Computed values

When orthorhombic MoTi3CN3 (Amm2, #38) (biaxial ε∥ = -1%, (001) plane) is calculated with DFT (LDA), the near-Fermi-level density of states (DOS, window half-width ≈ 0.2 eV) is 0.329 states/eV per atom.
We ran DFT-PBEsol on tetragonal Pt-Pd-Ga compound PtPdGa2 (P4/mmm, #123) (with the lattice vectors of PtNiGa2) and found that its near-Fermi-level density of states (DOS, window half-width ≈ 0.2 eV) is 0.345 states/eV per atom and its mean carrier speed at the Fermi energy is 8.315 10⁵ m/s.
We ran DFT-PBEsol on tetragonal Sr2ZrNbO6 (strontium zirconium niobium oxide) (P4/mmm, #123) and found that its near-Fermi-level density of states (DOS, window half-width ≈ 0.2 eV) is 0.205 states/eV per atom.
When orthorhombic Ti-Mo compound TiMo (Cmmm, #65) is calculated with DFT-r2SCAN, the near-Fermi-level density of states (DOS, window half-width ≈ 0.2 eV) is 1.115 states/eV per atom and the mean carrier speed at the Fermi energy is 4.619 10⁵ m/s.